Computed values

SCAN run on CsIBr2 in R-3m finished: formation energy per atom = -1.3 eV atom⁻¹
TPSSh run on Ba2LaRuO6 in P-1, under biaxial strain of +1% in the (100) plane, other dimensions fixed (remark: not the ground state) finished: net magnetic moment μ = 0.3 μ_B/atom
MACE-MPA-0 (machine-learned potential) run on Cs3BO3 in P63/m finished: formation energy per atom = -2.0 eV atom⁻¹
SCAN+rVV10 run on Sn3Ge2CPb2 in R3m (remark: doubtful: it includes the strain energy of another functional's geometry) finished: formation energy per atom = 0.5 eV atom⁻¹
HSEsol run on PtNi2Ge3 in P4/mmm finished: bulk modulus K = 165 GPa
DFT-HSE06 run on Nb2FePtSn2 in I-42d finished: computed E_g (direct) = 1.268 eV
r2SCAN+rVV10 run on CaLa2SnO6 in R3 finished: effective mass of electrons = 0.67 mₑ
DFT-r2SCAN run on YBiV2O8 in I-4m2 finished: static dielectric constant κ = 22
SevenNet-0 (machine-learned potential) run on Sr4ZnIn in P4/mmm, +2.4% uniaxial strain along [001], other dimensions held (remark: without LO-TO splitting) finished: highest optical phonon frequency at Γ = 106 cm-1
DFT-PBEsol run on Ba5SrS2Se4 in C2/m finished: V/N = 33 Å³/atom
DFT-PBEsol run on TaNiGa in P-62m finished: bulk modulus K = 207 GPa
DFT-PBEsol run on CsCu3SSe in P3m1 finished: effective mass of electrons = 0.56 mₑ